amorphous Al<sub>2</sub>O<sub>3</sub> film on amorphous In<sub>3</sub>GaZn<sub>2</sub>O<sub>8</sub>, Zn atom (bonded to 3 O at 1.94 to 2.00 Å and 1 In at 2.75 Å; 2.1 Å from the defect's centre; 1.5 Å into the amorphous In3GaZn2O8 from the interface) at an O vacancy with added 2 H (charge +2; 2.0 Å into the amorphous In3GaZn2O8 from the interface) in a stack / DFT-HSE06 (remark: one small model of the interface; includes a wider rearrangement of the stack; the passivant doesn't stay bonded at the defect) / net charge on Zn from ground-state IAO population analysis: 1.45 e
amorphous Al2O3 on amorphous InGaZnO4, Zn atom (bonded to 3 O at 2.04 to 2.18 Å and 1 Ga at 2.41 Å; 3.4 Å from the defect's centre; 1.8 Å into the amorphous InGaZnO4 from the interface) at C on O's site with added H (charge +3; 0.3 Å into the amorphous InGaZnO4 from the interface) in a stack / DFT-HSE06 (remark: one small model of the interface; includes a wider rearrangement of the stack; atoms move off their sites; a lower structure may be missing) / net charge on Zn from ground-state IAO population analysis: 1.34 e
amorphous HfO<sub>2</sub> film on amorphous InGaZn<sub>4</sub>O<sub>7</sub>, Zn atom (bonded to 4 O at 1.95 to 2.06 Å; 3.2 Å from the defect's centre; 1.8 Å into the amorphous InGaZn4O7 from the interface) at an O vacancy with added 2 H (charge +4; 1.2 Å into the amorphous InGaZn4O7 from the interface) in a stack / DFT-HSE06 (remark: one small model of the interface; includes a wider rearrangement of the stack; the passivant doesn't stay bonded at the defect) / net charge on Zn from ground-state IAO population analysis: 1.49 e